Formula; Case; Functional; ω_harm (64-site cell, 1 k-point) [cm-1]
diamond cubic elemental silicon; defect pair of interstitial N and As at a substitutional site (Nᵢ–As(Si)), charge 0, Cs symmetry, local vibrational mode: the 3rd highest of 3; PBEsol at r²SCAN's lattice; 554